Relaxed structures from a DFT study of BH2 adsorbed on Ir(111) precovered with 2.5 Me-amd per nm²

They can include metastable forms and reference structures, such as a clean host or a free molecule. Learned potentials proposed many of the starting structures, and made any amorphous part.

A slab (BC16H38Ir150N8), relaxed in rev-vdW-DF2 with the first 100 atoms held:
213
Lattice="13.643 0 0 -6.8215 11.8152 0 0 0 30" pbc="T T F"
Ir 1.364 0.788 6
Ir 4.093 0.788 6
Ir 6.821 0.788 6
Ir 9.55 0.788 6
Ir 12.279 0.788 6
Ir 0 3.151 6
Ir 2.729 3.151 6
Ir 5.457 3.151 6
Ir 8.186 3.151 6
Ir 10.914 3.151 6
Ir -1.364 5.514 6
Ir 1.364 5.514 6
Ir 4.093 5.514 6
Ir 6.822 5.514 6
Ir 9.55 5.514 6
Ir -2.729 7.877 6
Ir 0 7.877 6
Ir 2.729 7.877 6
Ir 5.457 7.877 6
Ir 8.186 7.877 6
Ir -4.093 10.24 6
Ir -1.364 10.24 6
Ir 1.364 10.24 6
Ir 4.093 10.24 6
Ir 6.822 10.24 6
Ir 0 0 8.228
Ir 2.729 0 8.228
Ir 5.457 0 8.228
Ir 8.186 0 8.228
Ir 10.914 0 8.228
Ir -1.364 2.363 8.228
Ir 1.364 2.363 8.228
Ir 4.093 2.363 8.228
Ir 6.822 2.363 8.228
Ir 9.55 2.363 8.228
Ir -2.729 4.726 8.228
Ir 0 4.726 8.228
Ir 2.729 4.726 8.228
Ir 5.457 4.726 8.228
Ir 8.186 4.726 8.228
Ir -4.093 7.089 8.228
Ir -1.364 7.089 8.228
Ir 1.364 7.089 8.228
Ir 4.093 7.089 8.228
Ir 6.821 7.089 8.228
Ir -5.457 9.452 8.228
Ir -2.729 9.452 8.228
Ir 0 9.452 8.228
Ir 2.729 9.452 8.228
Ir 5.457 9.452 8.228
Ir 0 1.575 10.456
Ir 2.729 1.575 10.456
Ir 5.457 1.575 10.456
Ir 8.186 1.575 10.456
Ir 10.914 1.575 10.456
Ir -1.364 3.938 10.456
Ir 1.364 3.938 10.456
Ir 4.093 3.938 10.456
Ir 6.822 3.938 10.456
Ir 9.55 3.938 10.456
Ir -2.729 6.301 10.456
Ir 0 6.301 10.456
Ir 2.729 6.301 10.456
Ir 5.457 6.301 10.456
Ir 8.186 6.301 10.456
Ir -4.093 8.665 10.456
Ir -1.364 8.665 10.456
Ir 1.364 8.665 10.456
Ir 4.093 8.665 10.456
Ir 6.821 8.665 10.456
Ir -5.457 11.027 10.456
Ir -2.729 11.027 10.456
Ir 0 11.027 10.456
Ir 2.729 11.027 10.456
Ir 5.457 11.027 10.456
Ir 1.364 0.788 12.684
Ir 4.093 0.788 12.684
Ir 6.821 0.788 12.684
Ir 9.55 0.788 12.684
Ir 12.279 0.788 12.684
Ir 0 3.151 12.684
Ir 2.729 3.151 12.684
Ir 5.457 3.151 12.684
Ir 8.186 3.151 12.684
Ir 10.914 3.151 12.684
Ir -1.364 5.514 12.684
Ir 1.364 5.514 12.684
Ir 4.093 5.514 12.684
Ir 6.822 5.514 12.684
Ir 9.55 5.514 12.684
Ir -2.729 7.877 12.684
Ir 0 7.877 12.684
Ir 2.729 7.877 12.684
Ir 5.457 7.877 12.684
Ir 8.186 7.877 12.684
Ir -4.093 10.24 12.684
Ir -1.364 10.24 12.684
Ir 1.364 10.24 12.684
Ir 4.093 10.24 12.684
Ir 6.822 10.24 12.684
Ir 2.737 0.018 14.912
Ir -1.372 2.375 14.934
Ir 1.38 2.355 14.907
Ir 4.092 2.361 14.903
Ir 6.827 2.36 14.88
Ir 9.558 2.373 14.924
Ir -0.014 4.72 14.911
Ir 2.744 4.717 14.906
Ir 5.445 4.715 14.908
Ir 8.202 4.723 14.911
Ir 10.913 4.724 14.905
Ir -4.095 7.109 14.911
Ir -1.359 7.088 14.876
Ir 1.362 7.107 14.913
Ir 4.094 7.09 14.883
Ir 6.825 7.105 14.908
Ir -2.743 9.447 14.91
Ir 2.722 9.449 14.918
Ir -5.456 9.454 14.907
Ir 0.007 9.457 14.904
Ir 5.468 9.453 14.932
Ir -1.348 11.803 14.915
Ir 1.364 11.805 14.919
Ir 4.083 11.811 14.867
Ir 6.806 11.81 14.907
Ir 5.481 1.572 17.047
Ir 1.353 3.969 17.045
Ir -2.718 6.335 17.048
Ir 8.176 6.274 17.05
Ir -1.383 8.649 17.046
Ir -5.434 11.062 17.05
Ir 0.03 1.586 17.054
Ir 8.155 1.593 17.058
Ir 10.922 1.624 17.133
Ir 6.817 3.931 17.057
Ir -0.011 6.313 17.063
Ir 2.727 6.299 17.055
Ir 5.459 6.298 17.058
Ir 4.087 8.619 17.056
Ir -2.725 11.028 17.062
Ir 2.709 11.008 17.145
Ir 2.734 1.589 17.195
Ir 4.086 3.942 17.203
Ir -1.361 3.962 17.2
Ir 9.544 3.951 17.197
Ir 6.831 8.633 17.198
Ir -4.096 8.658 17.194
Ir 1.36 8.666 17.207
Ir 0.005 11.03 17.194
Ir 5.526 11.001 17.152
B 4.064 11.795 18.449
H 10.858 1.213 18.938
H 5.179 11.162 18.907
N -1.551 3.991 19.249
N 9.749 4.024 19.249
N 2.817 1.74 19.253
N 4.003 3.761 19.259
N 7.029 8.639 19.256
N -4.27 8.656 19.25
N 1.213 8.815 19.26
N 0.078 10.866 19.252
H 1.449 0.166 19.411
H 6.252 1.032 19.406
H 4.774 5.695 19.421
H 2.479 7.162 19.427
H -2.217 8.29 19.407
H 4.971 8.31 19.412
H 0.466 3.487 19.451
H 7.715 3.619 19.467
C 3.476 2.71 19.899
C 10.922 4.139 19.882
C 8.202 8.718 19.896
C 0.575 9.804 19.896
C 6.352 0.145 20.05
C 2.175 0.695 20.047
C -0.329 3.96 20.048
C 8.525 4.095 20.041
C -3.044 8.638 20.045
C 4.598 4.824 20.068
C 1.807 7.752 20.066
C 5.815 8.572 20.068
H 8.218 5.144 20.224
H 0.019 4.979 20.305
H -2.776 9.649 20.408
H -1.48 11.722 20.436
H -3.915 11.758 20.403
H 5.577 4.527 20.488
H 1.04 7.056 20.459
H 5.571 9.545 20.535
H 7.012 0.412 20.893
H 1.627 1.108 20.912
H 3.931 5.137 20.891
H 5.89 7.802 20.855
H -3.118 7.95 20.905
H 2.398 8.155 20.907
H -0.458 3.37 20.972
H 8.621 3.562 21.001
C 3.639 2.614 21.401
C 10.927 4.487 21.357
C 8.201 8.884 21.401
C 0.406 9.709 21.397
H -1.804 5.033 21.622
H 10.071 5.125 21.604
H 3.641 1.57 21.733
H 4.583 3.07 21.722
H 0.292 8.666 21.712
H -4.552 9.424 21.74
H 7.321 9.445 21.732
H -0.479 10.26 21.733
H 2.822 3.133 21.931
H 8.185 7.907 21.914
H 1.282 10.124 21.926
H 10.874 3.589 21.995

A slab (BC16H38Ir150N8), relaxed in rev-vdW-DF2 with the first 100 atoms held:
213
Lattice="13.643 0 0 -6.8215 11.8152 0 0 0 30" pbc="T T F"
Ir 1.364 0.788 6
Ir 4.093 0.788 6
Ir 6.821 0.788 6
Ir 9.55 0.788 6
Ir 12.279 0.788 6
Ir 0 3.151 6
Ir 2.729 3.151 6
Ir 5.457 3.151 6
Ir 8.186 3.151 6
Ir 10.914 3.151 6
Ir -1.364 5.514 6
Ir 1.364 5.514 6
Ir 4.093 5.514 6
Ir 6.822 5.514 6
Ir 9.55 5.514 6
Ir -2.729 7.877 6
Ir 0 7.877 6
Ir 2.729 7.877 6
Ir 5.457 7.877 6
Ir 8.186 7.877 6
Ir -4.093 10.24 6
Ir -1.364 10.24 6
Ir 1.364 10.24 6
Ir 4.093 10.24 6
Ir 6.822 10.24 6
Ir 0 0 8.228
Ir 2.729 0 8.228
Ir 5.457 0 8.228
Ir 8.186 0 8.228
Ir 10.914 0 8.228
Ir -1.364 2.363 8.228
Ir 1.364 2.363 8.228
Ir 4.093 2.363 8.228
Ir 6.822 2.363 8.228
Ir 9.55 2.363 8.228
Ir -2.729 4.726 8.228
Ir 0 4.726 8.228
Ir 2.729 4.726 8.228
Ir 5.457 4.726 8.228
Ir 8.186 4.726 8.228
Ir -4.093 7.089 8.228
Ir -1.364 7.089 8.228
Ir 1.364 7.089 8.228
Ir 4.093 7.089 8.228
Ir 6.821 7.089 8.228
Ir -5.457 9.452 8.228
Ir -2.729 9.452 8.228
Ir 0 9.452 8.228
Ir 2.729 9.452 8.228
Ir 5.457 9.452 8.228
Ir 0 1.575 10.456
Ir 2.729 1.575 10.456
Ir 5.457 1.575 10.456
Ir 8.186 1.575 10.456
Ir 10.914 1.575 10.456
Ir -1.364 3.938 10.456
Ir 1.364 3.938 10.456
Ir 4.093 3.938 10.456
Ir 6.822 3.938 10.456
Ir 9.55 3.938 10.456
Ir -2.729 6.301 10.456
Ir 0 6.301 10.456
Ir 2.729 6.301 10.456
Ir 5.457 6.301 10.456
Ir 8.186 6.301 10.456
Ir -4.093 8.665 10.456
Ir -1.364 8.665 10.456
Ir 1.364 8.665 10.456
Ir 4.093 8.665 10.456
Ir 6.821 8.665 10.456
Ir -5.457 11.027 10.456
Ir -2.729 11.027 10.456
Ir 0 11.027 10.456
Ir 2.729 11.027 10.456
Ir 5.457 11.027 10.456
Ir 1.364 0.788 12.684
Ir 4.093 0.788 12.684
Ir 6.821 0.788 12.684
Ir 9.55 0.788 12.684
Ir 12.279 0.788 12.684
Ir 0 3.151 12.684
Ir 2.729 3.151 12.684
Ir 5.457 3.151 12.684
Ir 8.186 3.151 12.684
Ir 10.914 3.151 12.684
Ir -1.364 5.514 12.684
Ir 1.364 5.514 12.684
Ir 4.093 5.514 12.684
Ir 6.822 5.514 12.684
Ir 9.55 5.514 12.684
Ir -2.729 7.877 12.684
Ir 0 7.877 12.684
Ir 2.729 7.877 12.684
Ir 5.457 7.877 12.684
Ir 8.186 7.877 12.684
Ir -4.093 10.24 12.684
Ir -1.364 10.24 12.684
Ir 1.364 10.24 12.684
Ir 4.093 10.24 12.684
Ir 6.822 10.24 12.684
Ir 5.457 0.025 14.917
Ir 8.195 0.006 14.882
Ir 12.288 2.342 14.941
Ir 1.351 2.35 14.906
Ir 4.095 2.366 14.905
Ir 6.807 2.357 14.909
Ir 9.561 2.378 14.932
Ir -2.728 4.723 14.906
Ir -0.001 4.729 14.875
Ir 2.752 4.714 14.905
Ir 5.443 4.735 14.941
Ir 8.203 4.718 14.91
Ir -4.072 7.08 14.905
Ir -1.375 7.078 14.915
Ir 1.367 7.091 14.882
Ir 4.099 7.084 14.923
Ir 6.814 7.08 14.904
Ir 2.75 9.448 14.921
Ir 5.435 9.442 14.931
Ir -5.46 9.469 14.91
Ir -2.726 9.454 14.88
Ir 0.002 9.455 14.874
Ir -4.103 11.804 14.909
Ir 4.09 11.81 14.876
Ir 6.811 11.809 14.935
Ir 2.74 1.567 17.037
Ir 8.165 1.569 17.05
Ir 6.843 3.942 17.044
Ir 8.191 6.332 17.042
Ir 10.911 1.647 17.137
Ir -1.317 3.959 17.053
Ir 1.353 3.958 17.051
Ir 0.018 6.297 17.07
Ir 2.676 6.288 17.055
Ir -4.074 8.667 17.053
Ir -1.358 8.683 17.062
Ir 1.333 8.656 17.068
Ir 6.854 8.659 17.055
Ir -2.714 11.011 17.063
Ir 0.004 11.008 17.062
Ir 2.648 11.001 17.144
Ir 5.499 10.972 17.125
Ir 0.047 1.598 17.199
Ir 5.458 1.578 17.19
Ir 4.09 3.927 17.188
Ir 9.534 3.966 17.195
Ir -2.73 6.312 17.197
Ir 5.489 6.314 17.184
Ir 4.076 8.605 17.192
Ir -5.431 11.04 17.202
B 4.047 11.792 18.41
H 10.863 1.234 18.898
H 5.096 11.143 18.916
N 5.337 1.738 19.248
N 4.031 3.681 19.237
N 5.585 6.549 19.231
N 4.076 8.331 19.248
N 0.168 1.442 19.257
N 9.64 4.12 19.253
N -2.772 6.115 19.25
N -5.529 11.2 19.256
H 8.2 2.619 19.423
H -0.47 3.425 19.437
H 6.62 4.752 19.442
H 3.114 5.549 19.448
H -1.996 8.046 19.447
H -4.219 9.584 19.442
H 6.843 0.308 19.491
H 2.19 9.198 19.486
C 0.648 0.366 19.896
C 4.544 2.618 19.87
C 10.346 5.064 19.89
C 4.943 7.525 19.876
C 5.975 0.693 20.046
C 3.2 4.604 20.005
C 6.515 5.71 19.976
H 7.524 6.167 20.029
C -2.071 7.124 20.042
C -4.976 10.103 20.047
C -0.386 2.527 20.067
C 8.944 3.12 20.06
H 2.172 4.215 20.131
C 3.107 9.046 20.076
H -1.527 11.651 20.214
H -1.037 6.81 20.278
H 7.891 9.357 20.309
H 9.627 2.337 20.439
H 12.243 2.287 20.438
H 3.463 10.052 20.368
H 0.262 2.772 20.927
H 8.413 3.576 20.914
H 6.333 1.077 21.016
H 3.634 4.824 20.995
H 6.153 5.494 20.996
H -2.608 7.362 20.975
H 2.843 8.469 20.977
H -4.485 10.463 20.968
C 4.181 2.385 21.323
C 5.223 7.751 21.348
C 0.432 0.243 21.391
C 10.573 4.934 21.382
H 3.159 2.729 21.52
H 6.296 7.625 21.548
H 4.232 1.319 21.57
H -2.066 5.283 21.649
H 4.941 8.767 21.644
H 13.178 0.787 21.704
H 10.481 3.893 21.708
H 7.123 11.008 21.677
H 1.286 0.642 21.964
H 4.854 2.925 22.011
H 9.848 5.533 21.959
H 4.678 7.043 21.994

A slab (BC16H38Ir150N8), relaxed in rev-vdW-DF2 with the first 100 atoms held:
213
Lattice="13.643 0 0 -6.8215 11.8152 0 0 0 30" pbc="T T F"
Ir 1.364 0.788 6
Ir 4.093 0.788 6
Ir 6.821 0.788 6
Ir 9.55 0.788 6
Ir 12.279 0.788 6
Ir 0 3.151 6
Ir 2.729 3.151 6
Ir 5.457 3.151 6
Ir 8.186 3.151 6
Ir 10.914 3.151 6
Ir -1.364 5.514 6
Ir 1.364 5.514 6
Ir 4.093 5.514 6
Ir 6.822 5.514 6
Ir 9.55 5.514 6
Ir -2.729 7.877 6
Ir 0 7.877 6
Ir 2.729 7.877 6
Ir 5.457 7.877 6
Ir 8.186 7.877 6
Ir -4.093 10.24 6
Ir -1.364 10.24 6
Ir 1.364 10.24 6
Ir 4.093 10.24 6
Ir 6.822 10.24 6
Ir 0 0 8.228
Ir 2.729 0 8.228
Ir 5.457 0 8.228
Ir 8.186 0 8.228
Ir 10.914 0 8.228
Ir -1.364 2.363 8.228
Ir 1.364 2.363 8.228
Ir 4.093 2.363 8.228
Ir 6.822 2.363 8.228
Ir 9.55 2.363 8.228
Ir -2.729 4.726 8.228
Ir 0 4.726 8.228
Ir 2.729 4.726 8.228
Ir 5.457 4.726 8.228
Ir 8.186 4.726 8.228
Ir -4.093 7.089 8.228
Ir -1.364 7.089 8.228
Ir 1.364 7.089 8.228
Ir 4.093 7.089 8.228
Ir 6.821 7.089 8.228
Ir -5.457 9.452 8.228
Ir -2.729 9.452 8.228
Ir 0 9.452 8.228
Ir 2.729 9.452 8.228
Ir 5.457 9.452 8.228
Ir 0 1.575 10.456
Ir 2.729 1.575 10.456
Ir 5.457 1.575 10.456
Ir 8.186 1.575 10.456
Ir 10.914 1.575 10.456
Ir -1.364 3.938 10.456
Ir 1.364 3.938 10.456
Ir 4.093 3.938 10.456
Ir 6.822 3.938 10.456
Ir 9.55 3.938 10.456
Ir -2.729 6.301 10.456
Ir 0 6.301 10.456
Ir 2.729 6.301 10.456
Ir 5.457 6.301 10.456
Ir 8.186 6.301 10.456
Ir -4.093 8.665 10.456
Ir -1.364 8.665 10.456
Ir 1.364 8.665 10.456
Ir 4.093 8.665 10.456
Ir 6.821 8.665 10.456
Ir -5.457 11.027 10.456
Ir -2.729 11.027 10.456
Ir 0 11.027 10.456
Ir 2.729 11.027 10.456
Ir 5.457 11.027 10.456
Ir 1.364 0.788 12.684
Ir 4.093 0.788 12.684
Ir 6.821 0.788 12.684
Ir 9.55 0.788 12.684
Ir 12.279 0.788 12.684
Ir 0 3.151 12.684
Ir 2.729 3.151 12.684
Ir 5.457 3.151 12.684
Ir 8.186 3.151 12.684
Ir 10.914 3.151 12.684
Ir -1.364 5.514 12.684
Ir 1.364 5.514 12.684
Ir 4.093 5.514 12.684
Ir 6.822 5.514 12.684
Ir 9.55 5.514 12.684
Ir -2.729 7.877 12.684
Ir 0 7.877 12.684
Ir 2.729 7.877 12.684
Ir 5.457 7.877 12.684
Ir 8.186 7.877 12.684
Ir -4.093 10.24 12.684
Ir -1.364 10.24 12.684
Ir 1.364 10.24 12.684
Ir 4.093 10.24 12.684
Ir 6.822 10.24 12.684
Ir 5.456 0.025 14.918
Ir 8.195 0.006 14.881
Ir 12.287 2.342 14.941
Ir 1.351 2.351 14.906
Ir 4.095 2.366 14.904
Ir 6.807 2.357 14.909
Ir 9.561 2.378 14.932
Ir -2.728 4.723 14.906
Ir -0.001 4.729 14.876
Ir 2.751 4.714 14.905
Ir 5.443 4.735 14.941
Ir 8.203 4.718 14.91
Ir -4.072 7.08 14.905
Ir -1.375 7.078 14.915
Ir 1.367 7.091 14.882
Ir 4.098 7.084 14.923
Ir 6.814 7.08 14.903
Ir 2.75 9.448 14.921
Ir 5.435 9.442 14.931
Ir -5.46 9.469 14.91
Ir -2.726 9.454 14.88
Ir 0.002 9.455 14.874
Ir -4.103 11.804 14.909
Ir 4.09 11.81 14.876
Ir 6.811 11.809 14.935
Ir 2.739 1.566 17.037
Ir 8.165 1.569 17.05
Ir 6.843 3.941 17.044
Ir 8.191 6.331 17.042
Ir 10.911 1.646 17.137
Ir -1.318 3.959 17.053
Ir 1.352 3.957 17.051
Ir 0.018 6.297 17.07
Ir 2.676 6.288 17.055
Ir -4.074 8.667 17.053
Ir -1.358 8.683 17.062
Ir 1.333 8.656 17.068
Ir 6.854 8.659 17.055
Ir -2.714 11.01 17.063
Ir 0.004 11.008 17.062
Ir 2.648 11.001 17.144
Ir 5.5 10.971 17.125
Ir 0.047 1.598 17.199
Ir 5.458 1.578 17.191
Ir 4.09 3.927 17.187
Ir 9.534 3.966 17.194
Ir -2.731 6.312 17.198
Ir 5.489 6.314 17.183
Ir 4.076 8.605 17.192
Ir -5.431 11.04 17.202
B 4.048 11.792 18.41
H 10.863 1.237 18.894
H 5.092 11.145 18.921
N 5.335 1.737 19.249
N 4.03 3.681 19.236
N 5.585 6.548 19.231
N 4.076 8.33 19.248
N 0.167 1.442 19.257
N 9.64 4.119 19.252
N -2.773 6.114 19.25
N -5.531 11.199 19.256
H 8.201 2.616 19.423
H -0.471 3.425 19.438
H 6.619 4.75 19.442
H 3.113 5.549 19.448
H -2 8.047 19.448
H -4.221 9.583 19.442
H 6.839 0.306 19.492
H 2.19 9.195 19.486
C 0.646 0.365 19.896
C 4.541 2.616 19.869
C 10.345 5.063 19.89
C 4.942 7.523 19.876
C 5.971 0.691 20.046
C 3.198 4.604 20.004
C 6.514 5.707 19.976
H 7.523 6.165 20.03
C -2.074 7.125 20.043
C -4.979 10.101 20.047
C -0.387 2.526 20.067
C 8.945 3.118 20.059
H 2.169 4.215 20.129
C 3.107 9.045 20.076
H -1.532 11.65 20.212
H -1.04 6.811 20.281
H 7.887 9.355 20.306
H 9.629 2.335 20.437
H 12.241 2.287 20.438
H 3.462 10.051 20.367
H 0.26 2.771 20.927
H 8.414 3.573 20.914
H 6.328 1.074 21.017
H 3.63 4.823 20.995
H 6.151 5.491 20.995
H -2.613 7.362 20.976
H 2.844 8.468 20.977
H -4.491 10.46 20.969
C 4.174 2.382 21.321
C 5.222 7.749 21.348
C 0.428 0.241 21.391
C 10.572 4.932 21.382
H 3.151 2.724 21.516
H 6.294 7.621 21.549
H 4.225 1.316 21.568
H -2.068 5.285 21.65
H 4.941 8.764 21.645
H 13.175 0.786 21.704
H 10.485 3.89 21.706
H 7.119 11.006 21.676
H 1.283 0.639 21.964
H 4.844 2.922 22.012
H 9.844 5.527 21.96
H 4.676 7.041 21.994

A slab (BC16H38Ir150N8), relaxed in rev-vdW-DF2 with the first 100 atoms held:
213
Lattice="13.643 0 0 -6.8215 11.8152 0 0 0 30" pbc="T T F"
Ir 1.364 0.788 6
Ir 4.093 0.788 6
Ir 6.821 0.788 6
Ir 9.55 0.788 6
Ir 12.279 0.788 6
Ir 0 3.151 6
Ir 2.729 3.151 6
Ir 5.457 3.151 6
Ir 8.186 3.151 6
Ir 10.914 3.151 6
Ir -1.364 5.514 6
Ir 1.364 5.514 6
Ir 4.093 5.514 6
Ir 6.822 5.514 6
Ir 9.55 5.514 6
Ir -2.729 7.877 6
Ir 0 7.877 6
Ir 2.729 7.877 6
Ir 5.457 7.877 6
Ir 8.186 7.877 6
Ir -4.093 10.24 6
Ir -1.364 10.24 6
Ir 1.364 10.24 6
Ir 4.093 10.24 6
Ir 6.822 10.24 6
Ir 0 0 8.228
Ir 2.729 0 8.228
Ir 5.457 0 8.228
Ir 8.186 0 8.228
Ir 10.914 0 8.228
Ir -1.364 2.363 8.228
Ir 1.364 2.363 8.228
Ir 4.093 2.363 8.228
Ir 6.822 2.363 8.228
Ir 9.55 2.363 8.228
Ir -2.729 4.726 8.228
Ir 0 4.726 8.228
Ir 2.729 4.726 8.228
Ir 5.457 4.726 8.228
Ir 8.186 4.726 8.228
Ir -4.093 7.089 8.228
Ir -1.364 7.089 8.228
Ir 1.364 7.089 8.228
Ir 4.093 7.089 8.228
Ir 6.821 7.089 8.228
Ir -5.457 9.452 8.228
Ir -2.729 9.452 8.228
Ir 0 9.452 8.228
Ir 2.729 9.452 8.228
Ir 5.457 9.452 8.228
Ir 0 1.575 10.456
Ir 2.729 1.575 10.456
Ir 5.457 1.575 10.456
Ir 8.186 1.575 10.456
Ir 10.914 1.575 10.456
Ir -1.364 3.938 10.456
Ir 1.364 3.938 10.456
Ir 4.093 3.938 10.456
Ir 6.822 3.938 10.456
Ir 9.55 3.938 10.456
Ir -2.729 6.301 10.456
Ir 0 6.301 10.456
Ir 2.729 6.301 10.456
Ir 5.457 6.301 10.456
Ir 8.186 6.301 10.456
Ir -4.093 8.665 10.456
Ir -1.364 8.665 10.456
Ir 1.364 8.665 10.456
Ir 4.093 8.665 10.456
Ir 6.821 8.665 10.456
Ir -5.457 11.027 10.456
Ir -2.729 11.027 10.456
Ir 0 11.027 10.456
Ir 2.729 11.027 10.456
Ir 5.457 11.027 10.456
Ir 1.364 0.788 12.684
Ir 4.093 0.788 12.684
Ir 6.821 0.788 12.684
Ir 9.55 0.788 12.684
Ir 12.279 0.788 12.684
Ir 0 3.151 12.684
Ir 2.729 3.151 12.684
Ir 5.457 3.151 12.684
Ir 8.186 3.151 12.684
Ir 10.914 3.151 12.684
Ir -1.364 5.514 12.684
Ir 1.364 5.514 12.684
Ir 4.093 5.514 12.684
Ir 6.822 5.514 12.684
Ir 9.55 5.514 12.684
Ir -2.729 7.877 12.684
Ir 0 7.877 12.684
Ir 2.729 7.877 12.684
Ir 5.457 7.877 12.684
Ir 8.186 7.877 12.684
Ir -4.093 10.24 12.684
Ir -1.364 10.24 12.684
Ir 1.364 10.24 12.684
Ir 4.093 10.24 12.684
Ir 6.822 10.24 12.684
Ir 2.733 -0.001 14.877
Ir 8.194 0.004 14.924
Ir 10.91 0 14.874
Ir 13.627 0.02 14.943
Ir 9.538 2.349 14.932
Ir 1.349 2.354 14.909
Ir 4.093 2.382 14.905
Ir 6.838 2.357 14.909
Ir 12.271 2.358 14.934
Ir -2.714 4.718 14.912
Ir -0.013 4.718 14.908
Ir 2.728 4.725 14.901
Ir 5.44 4.718 14.906
Ir 8.19 4.747 14.909
Ir -4.093 7.091 14.912
Ir -1.357 7.09 14.88
Ir 1.38 7.077 14.915
Ir 4.076 7.082 14.907
Ir 6.838 7.08 14.905
Ir -5.44 9.443 14.913
Ir -2.737 9.442 14.916
Ir 0.005 9.471 14.912
Ir 2.74 9.452 14.882
Ir 5.457 9.461 14.894
Ir -1.344 11.801 14.912
Ir 5.426 1.577 17.046
Ir 1.369 3.948 17.039
Ir 6.822 3.946 17.044
Ir 5.468 6.321 17.046
Ir 6.796 8.665 17.05
Ir 2.74 1.559 17.057
Ir 10.894 1.63 17.122
Ir 9.54 3.964 17.059
Ir -2.699 6.308 17.056
Ir -0.005 6.322 17.063
Ir -1.362 8.644 17.062
Ir 4.098 8.642 17.059
Ir 1.365 8.663 17.061
Ir -5.426 11.031 17.057
Ir -2.733 11.04 17.059
Ir 2.695 10.965 17.136
Ir 5.518 10.985 17.148
Ir 0.042 1.61 17.202
Ir 8.138 1.593 17.189
Ir 4.1 3.944 17.183
Ir -1.347 3.959 17.198
Ir 2.734 6.298 17.193
Ir 8.177 6.316 17.196
Ir -4.098 8.662 17.205
Ir 0 11.035 17.205
B 4.057 11.773 18.429
H 10.863 1.172 18.934
H 5.153 11.112 18.898
N 3.975 4.057 19.236
N 2.821 6.092 19.246
N 8.128 6.54 19.245
N 8.067 1.44 19.252
N -0.031 1.814 19.257
N -1.25 3.818 19.256
N -4.258 8.518 19.266
N 0.156 11.179 19.261
H 1.364 0.273 19.416
H 5.361 2.505 19.437
H 8.88 3.359 19.381
H 7.026 4.77 19.399
H -2.01 5.763 19.412
H -0.865 9.362 19.435
H -3.055 10.221 19.416
H 2.259 8.085 19.478
C 7.597 0.364 19.897
C -0.696 2.785 19.899
C 3.279 5.004 19.875
C 8.662 7.585 19.894
C 8.659 2.512 20.048
C 4.549 2.967 20.021
C 7.222 5.673 19.995
C 2.197 7.143 20.043
C 0.662 0.814 20.066
C -1.859 4.883 20.055
C -3.682 9.597 20.068
C -0.273 10.04 20.066
H 3.807 2.171 20.225
H 6.243 6.164 20.165
H 1.123 6.935 20.22
H 10.791 4.59 20.447
H 0.59 9.463 20.445
H -0.036 0.069 20.493
H 9.617 2.203 20.508
H -4.461 10.251 20.498
H 7.974 2.867 20.838
H 1.244 1.276 20.884
H -1.211 5.188 20.895
H -3.046 9.204 20.88
H -0.895 10.353 20.922
H 4.976 3.326 20.974
H 7.648 5.363 20.964
H 2.711 7.293 21.007
C 2.968 4.82 21.347
C 7.765 0.253 21.398
C -0.827 2.702 21.406
C 8.39 7.703 21.379
H 2.892 3.755 21.593
H 2.012 5.294 21.6
H 7.307 7.657 21.564
H -0.848 1.659 21.74
H -1.749 3.184 21.747
H 1.305 11.067 21.666
H 8.478 0.981 21.79
H -4.882 8.638 21.801
H 6.803 0.403 21.915
H 0.018 3.2 21.913
H 8.853 6.871 21.933
H 3.743 5.261 21.995
